Simulation summary

Mg2CdIr9 [Imm2] by PBEsol -> longitudinal speed of sound in a polycrystal 5.012 km/s, transverse speed of sound in a polycrystal 2.710 km/s, elastic Debye temperature 369.4 K
Pt6Ag2B [Fm-3m] by PET-MAD-S 1.6 (machine-learned potential) -> longitudinal speed of sound in a polycrystal 3.780 km/s, transverse speed of sound in a polycrystal 1.603 km/s, elastic Debye temperature 218.3 K
cubic Mg4Te3O [P-43m, No. 215] by PBEsol -> longitudinal speed of sound in a polycrystal 4.111 km/s, transverse speed of sound in a polycrystal 1.874 km/s, elastic Debye temperature 212.2 K
In2AlGaSe4 [I-42m] by PBEsol -> longitudinal speed of sound in a polycrystal 3.483 km/s, transverse speed of sound in a polycrystal 2.077 km/s, elastic Debye temperature 234.7 K
hexagonal RuB [P6_3/mmc, No. 194] by PBEsol -> longitudinal speed of sound in a polycrystal 8.186 km/s, transverse speed of sound in a polycrystal 4.860 km/s, elastic Debye temperature 743.9 K
InAlGa2PSb3 [Cm] by PET-OMat-S (machine-learned potential) -> longitudinal speed of sound in a polycrystal 4.175 km/s, transverse speed of sound in a polycrystal 2.367 km/s, elastic Debye temperature 254.8 K
orthorhombic HfTaGa [Fmmm, No. 69] by PBEsol -> longitudinal speed of sound in a polycrystal 4.781 km/s, transverse speed of sound in a polycrystal 2.829 km/s, elastic Debye temperature 358.4 K
orthorhombic Ni3RhAl6 [Amm2, No. 38] by PBEsol -> longitudinal speed of sound in a polycrystal 6.404 km/s, transverse speed of sound in a polycrystal 3.196 km/s, elastic Debye temperature 456.0 K
cubic AgCuSi [F-43m, No. 216] by SevenNet-l3i5 (machine-learned potential) -> longitudinal speed of sound in a polycrystal 4.561 km/s, transverse speed of sound in a polycrystal 2.001 km/s, elastic Debye temperature 263.3 K
Nb2Mo2VCr3C4 [I4mm] by PBEsol -> longitudinal speed of sound in a polycrystal 8.009 km/s, transverse speed of sound in a polycrystal 4.584 km/s, elastic Debye temperature 678.9 K
monoclinic K3NaN4Cl2 [Cm, No. 8] by PBEsol -> longitudinal speed of sound in a polycrystal 4.074 km/s, transverse speed of sound in a polycrystal 2.251 km/s, elastic Debye temperature 268.9 K
triclinic Rb2ScInI2Br4 [P-1, No. 2] by PBEsol -> longitudinal speed of sound in a polycrystal 2.302 km/s, transverse speed of sound in a polycrystal 1.077 km/s, elastic Debye temperature 107.5 K
cubic HfPt7 [Fm-3m, No. 225] by MACE-MPA-0 (machine-learned potential) -> longitudinal speed of sound in a polycrystal 4.100 km/s, transverse speed of sound in a polycrystal 1.870 km/s, elastic Debye temperature 248.3 K
NbIrSi [F-43m] by PET-OMAD-S (machine-learned potential) -> longitudinal speed of sound in a polycrystal 5.055 km/s, transverse speed of sound in a polycrystal 2.448 km/s, elastic Debye temperature 318.0 K
cubic MgHfCoGa [F-43m, No. 216] by SevenNet-l3i5 (machine-learned potential) -> longitudinal speed of sound in a polycrystal 4.137 km/s, transverse speed of sound in a polycrystal 1.546 km/s, elastic Debye temperature 206.5 K
monoclinic Ti3Zn6Si2Ge [C2/m, No. 12] by PBEsol -> longitudinal speed of sound in a polycrystal 5.972 km/s, transverse speed of sound in a polycrystal 3.506 km/s, elastic Debye temperature 480.1 K